Simulation summary

LDA run on hexagonal niobium diselenide (NbSe2) [P63/mmc], 2D slab, 1L finished: density of states within about 0.2 eV of the Fermi level = 0.889 states/eV per atom
GGA-PBEsol run on monoclinic TaP4 [C2/c], (001) face, 11.1 Å thick film finished: density of states within about 0.2 eV of the Fermi level = 0.392 states/eV per atom
r²SCAN run on orthorhombic Ti3MoN2 [Imm2], (100) face, 8.3 Å thick film finished: density of states within about 0.2 eV of the Fermi level = 0.681 states/eV per atom
LDA run on Zr3CN2 [P-3m1], (10-10) surface, 8.5 Å film finished: density of states within about 0.2 eV of the Fermi level = 0.336 states/eV per atom
GGA-PBE run on gold (Au), thin film exposing the (110) face, thickness ≈ 9 Å finished: density of states within about 0.2 eV of the Fermi level = 0.319 states/eV per atom
GGA-PBE run on ω-zirconium finished: density of states within about 0.2 eV of the Fermi level = 0.980 states/eV per atom, mean Fermi velocity = 3.193 10⁵ m/s
r²SCAN run on NiSi2P3, thin film exposing the (010) face, approximately 11 Å thick, indexed in the ordered unit cell, with As on the outermost P sites finished: density of states within about 0.2 eV of the Fermi level = 0.387 states/eV per atom
r2SCAN+D3(BJ) run on gallium-I, (010) face, 7.7 Å thick film (remark: doubtful) finished: density of states within about 0.2 eV of the Fermi level = 0.415 states/eV per atom
LDA run on KZn2Ga2 [P4/nmm] finished: density of states within about 0.2 eV of the Fermi level = 0.431 states/eV per atom
PBE+D3(BJ) run on monoclinic MoReSe4 [Cm], 2D slab, 1L finished: density of states within about 0.2 eV of the Fermi level = 0.427 states/eV per atom
GGA-PBE run on Ni2B [I4/mcm], (101) surface, 8.0 Å film finished: density of states within about 0.2 eV of the Fermi level = 0.617 states/eV per atom
LDA (VWN) run on LiAg2Ge, thin film exposing the (110) face, thickness ≈ 9 Å finished: density of states within about 0.2 eV of the Fermi level = 0.337 states/eV per atom
GGA-PBEsol run on tetragonal BaAl4 [I4/mmm], (100) face, 9.0 Å thick film (remark: doubtful) finished: density of states within about 0.2 eV of the Fermi level = 0.494 states/eV per atom
BLYP run on orthorhombic nickel monosilicide (NiSi) [Pmmn], (010) face, 11.4 Å thick film finished: density of states within about 0.2 eV of the Fermi level = 0.405 states/eV per atom
GGA-PBE run on CoMn [R-3m] (remark: doubtful) finished: density of states within about 0.2 eV of the Fermi level = 1.685 states/eV per atom, mean Fermi velocity = 3.180 10⁵ m/s
r²SCAN run on orthorhombic MgNi2P [Pnma], (100) face, 16.0 Å thick film finished: density of states within about 0.2 eV of the Fermi level = 0.373 states/eV per atom
GGA-PBEsol run on monoclinic TaWGe2Si2 [C2/m], (100) face, 8.2 Å thick film finished: density of states within about 0.2 eV of the Fermi level = 0.690 states/eV per atom
GGA-PBE run on trigonal TiCoNi2Al2 [P3m1], (11-20) face, 6.2 Å thick film finished: density of states within about 0.2 eV of the Fermi level = 0.934 states/eV per atom
GGA-PBE run on NiAgCu2 [P21/m], (010) surface, 5.3 Å film (remark: doubtful) finished: density of states within about 0.2 eV of the Fermi level = 0.544 states/eV per atom
r²SCAN run on niobium monoxide (NbO), thin film exposing the (110) face, ~8 Å thick, outermost Nb replaced by W finished: density of states within about 0.2 eV of the Fermi level = 0.449 states/eV per atom
LDA run on trigonal PtSeTe [P3m1] finished: density of states within about 0.2 eV of the Fermi level = 0.338 states/eV per atom, mean Fermi velocity = 5.406 10⁵ m/s
GGA-PBEsol run on gamma''-Ni3Nb, (100) face, 5.5 Å thick film finished: density of states within about 0.2 eV of the Fermi level = 1.209 states/eV per atom
GGA-PBEsol run on orthorhombic AuPb2Sn2 [Aea2], (100) face, 13.9 Å thick film finished: density of states within about 0.2 eV of the Fermi level = 0.471 states/eV per atom
WC run on L12 AuAg3 finished: density of states within about 0.2 eV of the Fermi level = 0.275 states/eV per atom
rSCAN run on orthorhombic WGeSi [Cmcm], (001) face, 11.5 Å thick film finished: density of states within about 0.2 eV of the Fermi level = 0.536 states/eV per atom
LDA run on PdAu, thin film exposing the (110) face, roughly 10 Å in thickness, corresponding to a {100} face of the cubic parent (remark: doubtful) finished: density of states within about 0.2 eV of the Fermi level = 0.865 states/eV per atom
GGA-PBE run on monoclinic PdNiGe2 [P21/m] finished: density of states within about 0.2 eV of the Fermi level = 0.350 states/eV per atom
GGA-PBEsol run on orthorhombic ordered Mg0.5Cd0.5ScV [Cmmm] finished: density of states within about 0.2 eV of the Fermi level = 0.696 states/eV per atom
GGA-PBE run on hexagonal NbSiC2 [P63mc], (10-10) face, 5.5 Å thick film finished: density of states within about 0.2 eV of the Fermi level = 0.467 states/eV per atom
GGA-PBE run on orthorhombic CoNi2Al3 [Cmmm] finished: density of states within about 0.2 eV of the Fermi level = 0.582 states/eV per atom, spin polarisation near the Fermi level = -3.23 %, largest spin moment on one atom = 0.256 μB
BLYP run on monoclinic Mo2CoS4 [C2/m] finished: density of states within about 0.2 eV of the Fermi level = 0.484 states/eV per atom
PW91 run on B2 ScAg [Pm-3m], (110) face, 12.0 Å thick film finished: density of states within about 0.2 eV of the Fermi level = 1.006 states/eV per atom